DFT results

At the r²SCAN with hybrid band edges level, amorphous Er0.5Mg0.5O0.91N0.23 on monolayer WSe2 (remark: a learned potential made the glass; this method failed its lab check; 4f levels left out) shows a conduction band offset E_c(insulator) − E_c(semiconductor) of 2.204 eV and a valence band offset E_v(semiconductor) − E_v(insulator) of -0.10 eV.
At the r²SCAN with HSE06 band edges level, the Sc/Ga2AsSb(110) metal-semiconductor junction (remark: this method failed a lab check: a barrier's change between two contacts on one III–V crystal; this method failed a lab check: a barrier's change between two nitrides or other such compounds on Si or Ge) shows an n-type Schottky barrier of -0.10 eV and a p-type Schottky barrier of 0.51 eV.
At the r²SCAN+rVV10 with HSE06 band edges level, Au(111) on In2O3(01−12) (corundum structure) shows an n-type Schottky barrier of 0.38 eV.
According to r²SCAN with HSE06 band edges, the NiSb2/InAlP2(001) metal-semiconductor junction (remark: this method failed its lab check) has an n-type Schottky barrier of 1.29 eV and a p-type Schottky barrier of 0.95 eV.
According to r²SCAN with HSE06 band edges, the Au3Zn/AlN(0001) metal-semiconductor junction (remark: this method failed its lab check) has an n-type Schottky barrier of 2.28 eV and a p-type Schottky barrier of 3.33 eV.
At the r²SCAN with HSE06 band edges level, Hf5Si3 on ZnO(0001) (remark: this method failed its lab check) shows an n-type Schottky barrier of -0.83 eV and a p-type Schottky barrier of 3.33 eV.
According to r²SCAN+rVV10 with HSE06 band edges, the hexagonal Ta4AlC3(0001)/cubic HfO2(111) interface (remark: this method failed a lab check: a barrier's change between two metals on one substrate) has an n-type Schottky barrier of 1.03 eV and a p-type Schottky barrier of 4.40 eV.
At the r²SCAN with HSE06 band edges level, the WB/O-terminated diamond(100) metal-semiconductor junction (remark: this method failed its lab check) shows an n-type Schottky barrier of 3.97 eV and a p-type Schottky barrier of 1.33 eV.
According to r²SCAN+rVV10 with HSE06 band edges, Im-3m V(100) on P3121 Te(10-10) (remark: this method failed a lab check: a barrier's change between two metals on one substrate) has an n-type Schottky barrier of 0.30 eV and a p-type Schottky barrier of 0.11 eV.
At the r²SCAN with HSE06 band edges level, the Ta/GaAs(110) metal-semiconductor junction (remark: this method failed a lab check: a barrier's change between two contacts on one III–V crystal; this method failed a lab check: a barrier's change between two nitrides or other such compounds on Si or Ge) shows an n-type Schottky barrier of 0.84 eV and a p-type Schottky barrier of 0.39 eV. Experiment gives Ta on GaAs a Schottky barrier for electrons of 0.85 eV (300 K).
According to r²SCAN with HSE06 band edges, the NbAu2/SiGe(100) metal-semiconductor junction (remark: this method failed its lab check) has an n-type Schottky barrier of 0.68 eV and a p-type Schottky barrier of 0.35 eV.
According to r²SCAN+rVV10 with HSE06 band edges, the tetragonal YSi2(001)/orthorhombic SrHfO3(010) interface (remark: this method failed a lab check: a barrier's change between two metals on one substrate) has an n-type Schottky barrier of 2.15 eV and a p-type Schottky barrier of 3.59 eV.